Within r2SCAN+rVV10, Cs2NiCl6 [Fm-3m, no. 225] is found to have a mass per unit volume of 3.52 g cm⁻³, a signed distance to the hull of all other phases (positive above) of 3 meV per atom and a crystal binding energy relative to isolated atoms of 3.12 eV per atom.
Within r2SCAN+rVV10, Zr2SiN3Cl3 [P31m, no. 157] is found to have a mass per unit volume of 3.93 g cm⁻³, a signed distance to the hull of all other phases (positive above) of 369 meV per atom and a crystal binding energy relative to isolated atoms of 5.50 eV per atom.
Within r2SCAN, SrBeSi2N4 [P-62c, no. 190] is found to have a magnetic moment of 0.00 μB/atom.
inverse trirutile Cr2WO6 was studied in r2SCAN+rVV10, where its magnetic moment equals 0.00 μB/atom.